We ran BEEF-vdW on the (11-20) surface of MgLuAlO4 (R3m) (5.0 Å film) and found that its valence band maximum below the vacuum level is 5.5 eV.

When the (100) surface of aluminum niobium oxide (AlNbO4) (I4_1md, No. 109) (9.7-Å-thick slab) is calculated with vdW-DF2, the valence band maximum below the vacuum level is 7.7 eV.